binary-encounter-Bethe (BEB) theory on Hartree-Fock orbitals with an ωB97M-V threshold predicts that gaseous Mo(cod)(CO)4 (name: tetracarbonyl(1,5-cyclooctadiene)molybdenum) (remark: not checked against measurements; Hartree-Fock's electronic state may differ from DFT's) has a total electron impact ionisation cross-section at 8 eV of 0.208 Å², a total electron impact ionisation cross-section at 10 eV of 1.28 Å², a total electron impact ionisation cross-section at 12 eV of 2.67 Å², a total electron impact ionisation cross-section at 15 eV of 5.08 Å², a total electron impact ionisation cross-section at 20 eV of 10.9 Å² and a total electron impact ionisation cross-section at 30 eV of 21.4 Å². r2SCAN meta-GGA predicts that an In atom (with a share of the trapped electrons; neighbours O at 2.17 and 2.22 Å; nearest metal Zn at 3.21 Å; 3.54 Å from the defect) at interstitial H (charge -1; as a hydroxyl; nearest metals Ga at 2.4 Å, Ga at 2.5 Å, Zn at 2.5 Å, Zn at 3.2 Å and In at 3.4 Å) in InGaZnO4 (amorphous, low density, 4.75 g/cm³) (remark: such values missed their lab check, which had only other elements; a learned potential made the glass; metals trap two of the electrons, and in HSE06 such forms are almost never as stable as charge +1; includes a lasting rearrangement of the glass) has a ¹¹⁵In NQCC (C_Q) of -411 MHz and a quadrupolar asymmetry of 0.88.